Computed values

| crystal | symmetry | system | theory | result |
|---|---|---|---|---|
| GeSe | - | isolated sheet, -2% biaxial strain in its plane | PET-OMAD-S (machine-learned potential) | lowest optical phonon frequency at Γ (imaginary shown as negative) 72.89 cm-1 |
| Na₂HgO₂ | I4/mmm | +2.4% biaxial strain in the (001) plane, other dimensions held | GGA-PBE | lowest optical phonon frequency at Γ (imaginary shown as negative) 102.0 cm-1; average high-frequency dielectric constant 3.518; long-wavelength index of refraction (isotropic average) 1.876 |
| K2Ag2SeTe | P4mm | +2% biaxial strain in the (001) plane | GGA-PBEsol | lowest optical phonon frequency at Γ (imaginary shown as negative) 11.93 cm-1 |
| HfSc₃N₄ | Pm3̄m | - | MACE-MPA-0 (machine-learned potential) | lowest optical phonon frequency at Γ (imaginary shown as negative) 161.1 cm-1 |